DFT results

DFT (PBEsol) predicts that Rb3KIn4Sb4H4 [R3m] has an atomic volume of 29.1 Å^3/atom.
DD-RSH-CAM gives a neutral S antisite on the Zn site (site 2 of 2) in Zn$_{2}$MgS$_{3}$ [P31m] (supercell size: 36 atoms) a calculated width of the largest electronic gap close to E$_{F}$ of 3.029 eV and a calculated highest occupied to lowest unoccupied eigenvalue gap of 3.029 eV.
r2SCAN meta-GGA predicts that Sn at the Bi position (site 1 of 2) in rhombohedral barium bismuthate [R$\bar{3}$] (1-in-6 replacement) has an a-axis lattice constant of 6.135 angstrom, a unit cell dimension c of 14.90 angstrom, a mean dopant-site bond length (CN = 6) of 2.081 angstrom and a relative change in volume per atom of -2.315 %.
PBEsol+DMFT gives paramontroseite vanadium dioxide [Pnma] a largest local d moment surviving at long times in the paramagnet of 0.711 μ_B and a largest instantaneous d-shell moment m$_{inst}$ of 1.585 μ_B.
r²SCAN+D3(BJ) predicts that a two-dimensional (2D) nanosheet of PtZrSe$_{4}$ [C2/m] (1-layer) has an E$_{vac}$ − E$_{CBM}$ of 4.64 eV.
r2SCAN meta-GGA gives Zn$_{2}$Pd$_{8}$Se [P4/mmm] an a-axis lattice constant of 3.913 angstrom and a unit cell dimension c of 10.95 angstrom.
DFT (PBEsol) gives the (100) face of NiPd$_{3}$Fe$_{2}$ [C2/m] (t$_{film}$ = 15.8 Å) a density of electronic states g(E) within roughly 0.2 eV on either side of the Fermi level of 0.842 states/eV per atom, a spin polarisation of the electronic states near the Fermi level of -64.38 % and a highest spin magnetic moment among all atomic sites of 3.264 μ_B.
HSE06 hybrid DFT gives the (100) surface of FeAsO4 [Pmn21] (11.6 Å film) (remark: not the ground state) a calculated energy band gap of 2.97 eV.